According to r²SCAN+rVV10 with HSE06 band edges, Fd-3m TiW(110) [bcc (110)] on Cmc21 BaZnF4(110) (remark: this method failed a lab check: a barrier's change between two metals on one substrate) has a barrier height Φ$_{Bn}$ of 1.83 eV and a barrier height Φ$_{Bp}$ of 5.34 eV. At the r²SCAN level, a rhodium dioxide/4H-SiC (000$\bar{1}$) Schottky contact shows a specific interfacial energy of -4.27 J m⁻². At the r²SCAN+rVV10 level, hexagonal ruthenium (0001)/orthorhombic FeAl$_6$ (111) shows an ideal work of separation (W$_{sep}$) of 4.38 J m⁻², a shortest distance across the interface of 2.38 Å and a contact potential of 0.74 eV. At the r²SCAN+rVV10 level, rhombohedral sodium bismuthate (0001)/tetragonal scandium phosphate (110) shows an ideal work of separation (W$_{sep}$) of 0.54 J m⁻², a shortest distance across the interface of 2.29 Å and an interface dipole Δ of -0.96 eV.